## OH-terminated α-cristobalite SiO2(101) with 4.9 single Si-OH groups per nm², band of the bend of OH bonded to Hf and Si (one mode per cell) at the reacting site after the step O-HfI3* + H2O → O-HfI2(OH)* + HI (earlier: HfI4 binds at O-H and loses I as HI), 1.6 nm² supercell
rev-vdW-DF2 results
remark: such values missed their lab check in r2SCAN+rVV10; the product may have lower forms
harmonic wavenumber: 1177 cm-1

## gaseous Ir(O)H, name: hydridooxoiridium
G0W0@ωB97X-D3(BJ)//ωB97X-D3(BJ) results
remark: not checked against measurements
binding energy of occupied level 7 (counted from the highest, with levels of like energy grouped): 12.8 eV
binding energy of occupied level 8 (counted from the highest, with levels of like energy grouped): 12.8 eV
binding energy of occupied level 9 (counted from the highest, with levels of like energy grouped): 13.6 eV
binding energy of occupied level 10 (counted from the highest, with levels of like energy grouped): 13.7 eV
binding energy of occupied level 11 (counted from the highest, with levels of like energy grouped): 14.5 eV
binding energy of occupied level 12 (counted from the highest, with levels of like energy grouped): 15.1 eV

## amorphous gallium-zinc oxide (1:1 Ga:Zn), O atom (bonded to 3 Ga at 1.83 to 2.08 Å), no defects, quench #8
HSE06 on r2SCAN geometries results
remark: such values missed their lab check; a learned potential made the glass
quadrupole coupling C_Q of ¹⁷O: 4.72 MHz

## β-SiC, Mg incorporated on the Si sublattice (MgSi), 3C polytype, charge +1, spin 3/2, about Td symmetry, nucleus: Si with 4 C at 1.86 to 1.89 Å, 1.86 Å from the atom with the most spin, mean of 12 alike
PBEsol on HSE06 geometries results
remark: the isotropic part lacks core polarization
isotropic ²⁹Si hyperfine coupling a: 5.43 MHz
axial ²⁹Si hyperfine coupling b (A∥ = a + 2b): -0.41 MHz

## amorphous indium-gallium oxide (1:1 In:Ga), Ga atom (neighbours O at 1.87, 1.88, 1.88, 1.93 and 2.11 Å; nearest metal Ga at 3.12 Å; 5.09 Å from the defect) at an O vacancy with one H 3.4 Å away (charge 0; as H on metal; the missing O was bonded to 3 In and 1 Ga; the metals nearest to the vacant site are In at 1.6 Å, Ga at 2.2 Å, In at 2.3 Å, In at 3.3 Å and Ga at 3.6 Å)
LAK on r2SCAN geometries results
remark: a learned potential made the glass; this form is never the stable one in HSE06
net s spin on the atom (in its PAW sphere): 0.001 electrons
net p spin on the atom (in its PAW sphere): 0.002 electrons
net d spin on the atom (in its PAW sphere): 0.001 electrons

## gas-phase reaction Sc(OEt)3 + H2O → Sc(OH)(OEt)2 + EtOH
transition-state theory on CCSD(T)//PBE0-D3(BJ) results
remark: not checked against measurements; the saddle lies below the separated products; the reactants first form a complex; the barrier from the reactants' complex may be much higher
log10 of the rate per molecule in s⁻¹ under 100 Pa of the co-reactant (200 °C): 6.7

## N on Si's site near the interface of SiO2 on Si(001), 2.9 Å into the Si from interface 2, at a site bonded to 4 Si
HISS results
remark: one site in one model; shallow levels aren't counted
stable charge with the Fermi level at the VBM of Si: 1 e
stable charge with the Fermi level at the CBM of Si: -1 e

## freestanding (211)-oriented antipolar Pbca ZrO2 thin film with a thickness of 5 cation layers, indices for (a, b, c) = (10.1, 5.3, 5.1) Å, 3 HF(ads) per 91 Å² on each side
LDA on r2SCAN+rVV10 geometries results
remark: not checked against measurements; sensitive to the arrangement of H
magnitude of the difference between its faces' vacuum levels: 0.00 eV

## (Ca, Sn)-codoped w-AlN with Ca on 8.33% and Sn on 8.33% of cation sites, zero external stress, single Al40Ca4Sn4N48 SQS cell, concerted ferroelectric switching via layered hexagonal geometry
r2SCAN+rVV10 results
remark: this method missed its lab check; real films switch at far lower fields
intrinsic coercive field from the path's steepest slope (forward): 28.9 MV/cm
intrinsic coercive field from the path's steepest slope (backward): 27.9 MV/cm

## a single Bi adatom on monolayer 1T-PtSe2, unreacted with the surface
GGA-PBEsol results
remark: the same calculation in r2SCAN+rVV10 missed its lab check
binding energy against the free atom (positive if bound): 0.88 eV

## Ir(CH2CHCH2)3* dissociation to Ir(CH2CHCH2)2(CH2CHCH)* + H* on CH2CHCH2/Ir(111) with 3.1 CH2CHCH2 species/nm², 1.61 nm² surface supercell
r2SCAN+rVV10//rev-vdW-DF2 results
remark: the same calculation in rev-vdW-DF2 missed its lab check on clean surfaces' barriers; the barrier may be far too high, as the path may not begin at the reactant's lowest pose; any barrier to entering the layer is left out
energy of the transition state relative to the gas-phase reactant: -0.67 eV

## Ti2AlN (space group P63/mmc), Sb incorporated on the Al sublattice (SbAl)
optB86b-vdW on r2SCAN geometries results
remark: not checked against measurements
solution energy (against bulk Sb and bulk Al): 0.02 eV